Simulation summary

HfCl4 adsorbed on a full inhibitor layer of methanesulfonic acid (bound by MeSO3H + OH* → CH3SO3* + H2O; 3.4 per nm²), less one molecule per cell, on amorphous SiO2 with 4.1 OH per nm² (1.45 nm² cell) was studied in r2SCAN+rVV10 (remark: one patch of a glass that a learned potential made; the slab has a lower form), where its minimum Hf(molecule)–O(inhibitor) distance equals 2.23 Å, its h(Hf) of the precursor above the uppermost heavy atom of the unperturbed layer equals -0.1 Å and its net Bader charge of the adsorbed molecule equals -0.06 e.

an isolated slab with 8 metal-atom layers built from bulk ferroelectric Pca21 HfO2 in the (011) orientation (P ∥ c, Cl⁻(ads) on the P+ face and H⁺(ads) on the P− face, 1 of each per 37 Å² cell) was studied in r2SCAN+rVV10 (remark: not checked against measurements; sensitive to the arrangement of H; the k-mesh can miss a band edge), where its surface ionization energy at the positive end of the polarization equals 8.38 eV, its VBM depth below the vacuum level of the negative polar face equals 5.66 eV, its electron affinity χ of the positively poled surface equals 4.29 eV, its EA (negative polar face) equals 1.57 eV and its theoretical E_gap (counting any surface states) equals 4.09 eV.

The model's 108 Si atoms bonded to four Si in the Si in a stack of nitrided SiO2 film on the Si(001) substrate was studied in PBEsol on HSE06 geometries (remark: atoms' shifts narrowly missed their lab check; one small model of the interface; the frozen core made Si's shifts 12% too large in test molecules), where its average initial-state binding-energy shift ΔE_B of the Si 2p level from its mean in the silicon interior equals -0.04 eV, its min. initial-state Si 2p CLS (vs. Si interior average) equals -0.48 eV and its max initial-state ΔE_B(Si 2p) relative to the mean E_B inside the Si equals 0.22 eV.

the reaction Ir(acac)(CO)2(g) + 6 Al(CH3)2Cl(g) → IrAl3(s) + AlH2(acac)(g) + 2 AlCl3(g) + 6 C2H2(g) + 2 CO(g) + 11 H2(g) (acac: acetylacetonate) was studied in rev-vdW-DF2 (remark: this method missed its lab check, putting depositions too far uphill), where its reaction energy without zero-point or thermal corrections equals 17.55 eV, its Gibbs reaction energy at 200 °C, all gases at 1 bar each equals 7.09 eV, its Gibbs reaction energy at 300 °C, all gases at 1 bar each equals 5.42 eV and its Gibbs reaction energy at 400 °C, all gases at 1 bar each equals 3.72 eV.

An In atom (bonded to 5 O at 2.08 to 2.28 Å) in amorphous indium gallium zinc oxide with an atomic ratio of In:Ga:Zn = 5:1:6 (pristine, quenched model 3) was studied in r2SCAN with semicore states (remark: such values missed their lab check, which had only other elements; a learned potential made the glass), where its nuclear quadrupole interaction constant C_Q(¹¹⁵In) equals -296 MHz.

the reaction CH3C(C)CHC(CH3)CHO* → CH3C(C)CHC(CH3)CO* + H* on Ru(0001) was studied in optB88-vdW//rev-vdW-DF2 (remark: the same calculation in rev-vdW-DF2 missed its lab check), where its forward barrier E_a,fwd, referenced to the adsorbed reactant equals 0.22 eV.

Within B2GP-PLYP-D3(BJ)//ωB97X-D3(BJ), the unimolecular decomposition of GeF2(OH)(g) to GeF(OH)(g) and F(g) (remark: not checked against measurements) is found to have a BDE at 0 K of 2.94 eV.

an unsaturated bond on a Ge atom bonded to three other Ge atoms, close to the interface of Al2O3 on Ge(001) (0.6 Å into the Ge from interface 2, the lower (001) face of Ge against Al2O3, total charge +1, reaction: Ge-H + H on an anion → bare Ge + H2) was studied in r2SCAN meta-GGA (remark: one path at one site in one model; a doubtful saddle; no saddle lies above both ends; a lower spin state wasn't relaxed; not checked against measurements), where its energy of the transition state with respect to a lone neutral dangling bond, a free H2 molecule and a hole at the Ge VBM equals 0.52 eV.

Within RPBE on rescaled PBEsol geometries, the densely packed step exposing a triangular microfacet (step B) on the (111) facet of NiSi2 (fluorite structure, unreconstructed, terrace ending in a whole Si-Ni-Si layer, one layer high, from the vicinal (221) surface with terraces 11.0 Å wide, second lowest-energy edge termination in PBEsol at midway chemical potentials, whose least coordinated atom is Ni with 4 neighbours, with 1 fewer Si atom per period than the crystal and its terraces would have) (remark: the same calculation in r2SCAN+rVV10 missed its lab check) is found to have a step energy per repeat unit at the midpoint of the pure-element chemical potential limits of 539 meV, a step energy per unit length at chemical potentials midway between the pure-element limits of 139.1 meV/Å, a step formation energy per period in the Ni-rich limit (μ_Ni of pure Ni) of 304 meV and a step formation energy per period in the Si-rich limit (μ_Si of pure Si) of 773 meV.

Within rev-vdW-DF2, C2H4 adsorbed on Al/Rh-terminated RhAl(110) (supercell area of 1.01 nm²) is found to have a work function Φ at 1.0 nm⁻² of 4.61 eV, an average QTAIM (Bader) charge per adsorbate at 1.0 nm⁻² of -0.16 e, a work function Φ at 2.0 nm⁻² of 4.27 eV, an average QTAIM (Bader) charge per adsorbate at 2.0 nm⁻² of -0.17 e, a work function Φ at 3.0 nm⁻² of 3.95 eV and an average QTAIM (Bader) charge per adsorbate at 3.0 nm⁻² of -0.18 e.

aluminum at the coincidence-lattice interface of iridium (111) with the tantalum-terminated (0001) face of WC-type TaN (area per solute 1.02 nm², supercell with 16:13 surface cells, rotation angle 13.9°, in-plane strains in TaN of 2.7% and 2.7%) was studied in r2SCAN meta-GGA (remark: not checked against measurements; an idealized interface, with no sites tried inside the TaN; the host has moments that may be an artifact; the conductor would break within itself first), where its E_seg,FS (solute, bulk Ir substitutional site to TaN fracture surface, negative if bound) equals 1.02 eV.

the abstraction reaction SiH2Cl2 + CH3 → SiHCl2 + CH4 in the gas phase was studied in transition-state theory with Eckart tunneling on PBE0-D3(BJ)//ωB97X-D3(BJ), where its log10 k at 100 °C (high-pressure limit, k in cm³ molecule⁻¹ s⁻¹) equals -13.7, its log10 k at 200 °C (high-pressure limit, k in cm³ molecule⁻¹ s⁻¹) equals -13.4, its log10 k at 300 °C (high-pressure limit, k in cm³ molecule⁻¹ s⁻¹) equals -13.2 and its log10 k at 400 °C (high-pressure limit, k in cm³ molecule⁻¹ s⁻¹) equals -13.1.

A C atom (bonded to H, N and C, and to Si of the surface) of intact adsorbed pyridine on bare NiSi(010), in the setting Pnma, whose b is the shortest axis (coverage 0.89 per nm²) was studied in r2SCAN ΔSCF on r2SCAN+rVV10 geometries (remark: not checked against measurements; the thin slab distorts; the surface is metastable, as it has a lower form), where its core-level C 1s binding-energy shift (relative to C bonded to H, N and C in gaseous pyridine, after adding the adsorbate-free surface's work function) equals -1.38 eV, its initial-state part of the C 1s shift (relative to C bonded to H, N and C in gaseous pyridine, after adding the adsorbate-free surface's work function) equals 1.32 eV and its final-state (screening) part of the C 1s shift (relative to C bonded to H, N and C in gaseous pyridine, after adding the adsorbate-free surface's work function) equals -2.70 eV.

the second intermediate in the aqueous cleavage of the Zr-N bond of ZrF3-NHZr(OH)3 (a cluster model of the oxidised surface of a nitride of Zr) by HF2⁻ (3 further explicit waters, etchant at 1 mol/L, a path on which the metal first binds the new group; at this point: with the bond whole and a new group other than water on the metal) was studied in ωB97M-V/SMD//B3LYP-D4, where its Zr(central)–N(leaving) Wiberg index equals 0.45, its IAO charge on the central Zr atom equals 1.87 e and its leaving N atom charge (IAO) equals -1.00 e.

an adlayer of acac on Mo(321) (1.11 nm² cell, acac: acetylacetonate) was studied in r2SCAN+rVV10//rev-vdW-DF2 (remark: not checked against measurements; at best metastable in rev-vdW-DF2; a forced packing, past saturation), where its average formation energy per adsorbate at a coverage of 5.4 nm⁻², relative to gas-phase CH4, H2O and H2 equals 4.58 eV.

Within HSE06 on r2SCAN geometries, an O atom (bonded to 3 In and 1 Zn; 2.64 Å from the defect) at an O vacancy holding one H (charge +1; as H on metal; the missing O was bonded to 3 In and 1 Zn; nearest metals Zn at 1.9 Å, In at 2.1 Å, In at 2.2 Å, In at 2.4 Å and In at 3.6 Å) in amorphous indium gallium zinc oxide with an atomic ratio of In:Ga:Zn = 4:1:1 (remark: such values missed their lab check; a learned potential made the glass) is found to have a C_Q (e²qQ/h) of ¹⁷O of 5.38 MHz.

Within HSE06 on r2SCAN geometries, an O atom (bonded to 3 In and 1 Zn at 2.11 to 2.29 Å) in amorphous InGaZnO4 of low density (5.24 g/cm³) (defect-free, quenched sample 7) (remark: such values missed their lab check; a learned potential made the glass; the sign means little, as η is near 1) is found to have a C_Q (e²qQ/h) of ¹⁷O of 3.26 MHz.

an unsupported (110) thin film of fluorite-structured CeO2 (Fm-3m) with 8 cation layers (each face losing 2 O per 42 Å² and gaining 2 F for every O lost) was studied in r2SCAN+rVV10 (remark: not checked against measurements), where its deviation of the cation interplanar spacing d_1,2 from its bulk value (planes indexed from the surface, averaged over the two film surfaces) equals 0.9 %, its deviation of the cation interplanar spacing d_2,3 from its bulk value (planes indexed from the surface, averaged over the two film surfaces) equals -0.6 %, its deviation of the cation interplanar spacing d_3,4 from its bulk value (planes indexed from the surface, averaged over the two film surfaces) equals 0.4 % and its deviation of the cation interplanar spacing d_4,5 from its bulk value (planes indexed from the surface, averaged over the two film surfaces) equals -0.3 %.

Within r2SCAN+rVV10, the reaction Si-CH3 + H2O → Si-OH + CH4 of one molecule with one Si-CH3 bond in Si30C10O55H30 model of organosilicate glass (SiCOH) with a methyl-to-silicon ratio of 1:3 (at one 1.83 Å bond picked as typical, with the attacked Si bonded to O at 1.61, O at 1.62, O at 1.64 and C at 1.83 Å, and the leaving C to 3 H and 1 Si at angles of 110°, 111° and 112° to the bond, at the transition state) (remark: the glass is a bond-switching model) is found to have a Bader charge on the attacked Si atom of 3.21 e, a Bader charge on the leaving C atom of -0.64 e, a partial charge (Bader) on the molecule's O of -1.34 e and a partial charge (Bader) on the transferred H of 0.49 e.

Within rev-vdW-DF2//r2SCAN+rVV10, the reaction Cl(surface) + HF(g) → F(surface) + HCl(g) on Si(111), with one Cl on each top Si atom, after replacing 5.2 Cl per nm² by F (1.15 nm² cell) (remark: r2SCAN+rVV10 missed its lab check on metals) is found to have a mean reaction energy between zero coverage and this coverage of -0.13 eV and a mean reaction energy between 2.6 nm⁻² and this coverage of -0.12 eV.

Within DFT (PBEsol), the band of the O-H stretch of OH bonded to Ge (4 modes per cell) at the reacting site before the step O-H* + SiMe3(NMe2) → O-SiMe3* + HNMe2 on Ge(100)-2×1 saturated with one OH and one H per dimer (OH groups aligned on one side of the row) (1.3 nm² surface cell) (remark: not checked against measurements) is found to have an out-of-plane IR intensity per cell of 65 km/mol.

the gas-phase silylation reaction Pt(CH2CHCH2)2 + Si2H6 → Pt(CH2CHCH2)(SiH3) + SiH3CH2CHCH2 was studied in PW6B95-D3(BJ)//ωB97X-D3(BJ) (remark: not checked against measurements), where its enthalpy of the singlet transition state for step 2 of 2 relative to the separated reactants at 298 K equals 10.2 kJ mol⁻¹.

Ni7Ca3B2 (space group R-3m, rhombohedral) (r2SCAN-relaxed structure) was studied in r2SCAN + Boltzmann transport with a constant mean free path (remark: this method missed its lab check; the bands' parts of the mean Hall coefficient nearly cancel, so unequal scattering could change even its sign; so anisotropic that a polycrystal's value can lie far from the mean), where its weak-field ordinary Hall coefficient at 295 K with the magnetic field along the a axis equals -12.3 ×10⁻¹⁰ m³/C, its initial slope dρ_H/dB of the ordinary Hall resistivity at 295 K for B ∥ c (negative if electron-like) equals 0.394 ×10⁻¹⁰ m³/C and its ordinary R_H at 295 K (low-field limit, directional average, negative if electron-like) equals -8.05 ×10⁻¹⁰ m³/C.

Within ωB97M-V//ωB97X-D3(BJ), gaseous InF(NH2) (name: amidofluoroindium) is found to have a proportion of In 5s character in the vertically ionised molecular orbital of 44 %, a proportion of N 2p character in the vertically ionised molecular orbital of 20 %, a proportion of In 5p character in the vertically ionised molecular orbital of 18 %, a proportion of F 2p character in the vertically ionised molecular orbital of 8 %, a vacated-MO fraction outside the free atoms' occupied AO shells (vertical ionization) of 6 % and an rms radius of the hole orbital for vertical ionization of 1.8 Å.

Within r2SCAN molecular dynamics, the N knock-on in AlN (space group P6_3mc, hexagonal) (WZ, PKA coordinated by 4 Al, 192 atoms, 0 K, [-1 0.57 0.43 0.55] recoil, 33° to a PKA→bonded neighbor vector, impact parameter b = 1.0 Å for Al 1.6 Å downrange) (remark: not checked against measurements) is found to have a threshold displacement energy for any permanent damage of 19.7 eV and a displacement threshold energy E_d for creating a Frenkel pair of any atom of 19.7 eV.

Within PBE0-D3(BJ) on r2SCAN+rVV10 geometries, the reaction Si-O + NH3 → Si-NH2 + H-O of one molecule with one Si-O bond in methyl-terminated OSG (SiCOH) with Me/Si = 1.0 (Si22C22O33H66 cell) (representative scissile bond of 1.63 Å, attacked Si center bearing 3 O and 1 C, departing O 2-fold coordinated by Si with a bond angle of 133°) (remark: the same calculation in r2SCAN+rVV10 missed its lab check on reaction energies; the glass is a bond-switching model) is found to have a reaction energy relative to the gas-phase molecule and the pristine glass (negative = exothermic) of 0.61 eV.

Cl at the Σ3 symmetric tilt boundary with (112) boundary plane and [1-10] tilt axis in fcc Cu (1 solute atom per 0.63 nm²) was studied in RPBE (remark: only its sign in r2SCAN was checked against measurements), where its Rice-Wang change in cleavage work per impurity atom (negative when embrittling), impurity left in place on cleavage equals -2.64 eV.

Within DFT (PBEsol), HfO2 (polar orthorhombic Pca2₁) doped with Cr on 12.5% of the cation sublattice and charge-balanced by vacancies on 3.12% of O sites (unstressed, disorder represented by a single Hf28Cr4O62 quasirandom cell) (remark: not checked against measurements) is found to have an average ion-clamped dielectric constant ε_∞ of 5.37.

Within PBEsol on rescaled r2SCAN geometries, a free-standing (110) slab, 0.72 nm thick, of ScAl3 (space group Pm-3m, cubic) (5-atomic-layer slab, Al termination on both surfaces, ordered N overlayer adsorbed on the upper one at a coverage of 4.2 atoms/nm², 300 K, current ∥ [1-10]) (remark: not checked against measurements) is found to have a ballistic conductance per unit width at E − E_F = -0.2 eV of 3.26 G₀/nm, a ballistic conductance per unit width at E − E_F = -0.1 eV of 3.66 G₀/nm, a ballistic conductance per unit width at E − E_F = +0.1 eV of 3.35 G₀/nm and a ballistic conductance per unit width at E − E_F = +0.2 eV of 3.24 G₀/nm.

Within ωB97X-D3(BJ), the gas-phase silylation Ir(C2H4)2Cp + SiH4 → Ir(C2H4)2(SiH3) + CpH is found to have a distance between the newly bonded Ir and Si atoms in the first product of 2.25 Å, a MBO(Ir–Si) for the new bond in the first product of 1.20, a Hirshfeld stockholder charge on the first product's iridium atom of 0.16 e, a length of the newly formed H–C bond in the second product of 1.11 Å and a H–C Mayer bond order in the second product (new bond) of 0.92.

Se substitutional at the Sn site of freestanding single-layer 1T-SnSe2 was studied in rev-vdW-DF2 (remark: one charge is never the lowest in HSE06 (negative U); an unsure charge correction; such values missed their lab check), where its E(+/2+) - E_VBM equals -0.12 eV, its E_CBM - E(+/2+) equals 0.83 eV and its ε(+2/+1) vs. vacuum equals -6.29 eV.

Within scalar-relativistic MP2, the O + Hg system (two neutral atoms in free space) (lowest state identified, atoms colliding head-on, vs. initial relative kinetic energy) (remark: not checked against measurements) is found to have a minimum interatomic separation R_min in a collision at 1 eV of 1.611 Å, a minimum interatomic separation R_min in a collision at 3 eV of 1.509 Å, a minimum interatomic separation R_min in a collision at 10 eV of 1.346 Å, a minimum interatomic separation R_min in a collision at 30 eV of 1.158 Å, a minimum interatomic separation R_min in a collision at 100 eV of 0.923 Å and a minimum interatomic separation R_min in a collision at 300 eV of 0.707 Å.